{"compound": "Ir2Rh2Y3Zr", "space_group": "P4/mmm", "system": "superlattice with 4/4 periodicity", "method": "r²SCAN", "ΔEf [eV atom⁻¹]": -0.92}
{"compound": "Br2CsF4HfRb", "space_group": "P2/m", "system": "superlattice with 2/2 periodicity", "method": "WC", "remark": "doubtful: it includes the strain energy of another functional's geometry", "ΔEf [eV atom⁻¹]": -3.04}
{"compound": "AlNiPd", "space_group": "P4/mbm", "system": "superlattice with 1/1 periodicity", "method": "PBEsol", "ΔEf [eV atom⁻¹]": -0.40}
{"compound": "AuLa2Si2Zn", "space_group": "P-6m2", "method": "r2SCAN+D3(BJ)", "remark": "doubtful: it includes the strain energy of another functional's geometry", "ΔEf [eV atom⁻¹]": -0.83}
{"compound": "Ir2PbSn", "space_group": "P-6m2", "method": "PET-OMat-S (machine-learned potential)", "ΔEf [eV atom⁻¹]": 0.03}
{"compound": "oP10-chromium tetraboride", "method": "HSE06", "remark": "doubtful: it includes the strain energy of another functional's geometry", "ΔEf [eV atom⁻¹]": -0.13}
{"compound": "Nb3Ta3Zn2", "space_group": "R32", "system": "superlattice with 1/1 periodicity", "method": "SevenNet-0 (machine-learned potential)", "ΔEf [eV atom⁻¹]": 0.00}
{"compound": "CoFe3PdPt", "space_group": "P2/m", "system": "superlattice with 1/1 periodicity", "method": "r²SCAN", "remark": "doubtful: it includes the strain energy of another functional's geometry", "ΔEf [eV atom⁻¹]": -0.16}